DFT results

At the r²SCAN level, chalcopyrite-type ZnSnSb₂ (110) (film thickness 4.4 Å) shows a mean distance to the nearest neighbour of 2.667 Å, a distance between the film's outermost nuclei of 2.974 Å and a shortest distance between two atoms of 2.602 Å.
According to PBE+D3(BJ), a sheet of MoReS₂Se₂ (Cm) (2L) has a mean distance to the nearest neighbour of 2.427 Å, a height between the outermost atoms of 9.643 Å and a mean spacing of the layers of 6.214 Å.
According to GGA-PBEsol, FeCoSi₄ (112̄0) (R3̄m) (film thickness 5.6 Å) (remark: doubtful) has a mean distance to the nearest neighbour of 2.271 Å, a distance between the film's outermost nuclei of 3.901 Å and a shortest distance between two atoms of 2.241 Å.
According to GGA-PBE, WC-type MoN (112̄0) (P6̄m2) (film thickness 7.2 Å) has a mean distance to the nearest neighbour of 2.122 Å, a distance between the film's outermost nuclei of 5.613 Å and a shortest distance between two atoms of 2.069 Å.
According to DFT-LDA, SrLaCuO₄ (100) (I4mm) (film thickness 3.8 Å) has a mean distance to the nearest neighbour of 2.066 Å, a distance between the film's outermost nuclei of 3.019 Å and a shortest distance between two atoms of 1.893 Å.
At the GGA-PBE level, CaGa₂GeTe (112̄0) (P6₃mc) (film thickness 4.2 Å) shows a mean distance to the nearest neighbour of 2.640 Å, a distance between the film's outermost nuclei of 2.622 Å and a shortest distance between two atoms of 2.433 Å.
At the GGA-PBEsol level, the (110) surface of zinc-blende ZnSe (F-43m) (4.0 Å film) shows a mean distance to the nearest neighbour of 2.365 Å, a distance between the film's outermost nuclei of 2.384 Å and a shortest distance between two atoms of 2.365 Å.
At the GGA-PBEsol level, CoCuAl₂ (110) (P4/mmm) (film thickness 8.1 Å) shows a mean distance to the nearest neighbour of 2.438 Å, a distance between the film's outermost nuclei of 6.232 Å and a shortest distance between two atoms of 2.354 Å.
According to PBE+D3(BJ), a sheet of Bi₃SbTe₆ (Pm) (2L) has a mean distance to the nearest neighbour of 3.061 Å, a height between the outermost atoms of 17.67 Å and a mean spacing of the layers of 10.14 Å.
According to PBE+D3(BJ), a sheet of ScSbSe₂Te (R3m) (2L) has a mean distance to the nearest neighbour of 2.801 Å, a height between the outermost atoms of 16.39 Å and a mean spacing of the layers of 9.623 Å.
At the DFT-LDA level, Al₂AsP (112̄0) (P3m1) (film thickness 9.8 Å) shows a mean distance to the nearest neighbour of 2.362 Å, a distance between the film's outermost nuclei of 8.405 Å and a shortest distance between two atoms of 2.285 Å.
According to GGA-PBEsol, a (111) film of Rh (thickness ~11 Å, Pt replacing the outermost Rh atoms) has a mean distance to the nearest neighbour of 2.652 Å, a height between the outermost atoms of 8.816 Å and a distance from a replaced site to the nearest atom of the rest of the film of 2.746 Å.
According to r²SCAN, Mo (001) (Im3̄m) (film thickness 11.0 Å) has a mean distance to the nearest neighbour of 2.670 Å, a distance between the film's outermost nuclei of 9.150 Å and a shortest distance between two atoms of 2.627 Å.
At the GGA-PBE level, MoNiSi (110) (F4̄3m) (film thickness 5.9 Å) shows a mean distance to the nearest neighbour of 2.378 Å, a distance between the film's outermost nuclei of 4.055 Å and a shortest distance between two atoms of 2.328 Å.
At the GGA-PBEsol level, WC-type TaC (112̄0) (film thickness 7.6 Å) shows a mean distance to the nearest neighbour of 2.136 Å, a distance between the film's outermost nuclei of 5.809 Å and a shortest distance between two atoms of 2.035 Å.
According to GGA-PBE, Pt₂GeSi (010) (P2₁/m) (film thickness 7.3 Å) has a mean distance to the nearest neighbour of 2.414 Å, a distance between the film's outermost nuclei of 5.955 Å and a shortest distance between two atoms of 2.367 Å.